* Au2Cu5 (space group C2/m): r2SCAN meta-GGA volume-normalised absorption cross-section of a small spherical particle in water over 400–700 nm 28 μm²/μm³, volume-normalised absorption cross-section of a small spherical particle in water over 700–1350 nm 1.8 μm²/μm³
* Zn2BaF7 (space group Cmmm): r2SCAN meta-GGA ε_2^inter(0.5 eV) 7.9, ε_2^inter(0.75 eV) 3.7, ε_2^inter(1 eV) 2.1, ε_2^inter(1.25 eV) 1.8, ε_2^inter(1.5 eV) 1.5, ε_2^inter(2 eV) 0.75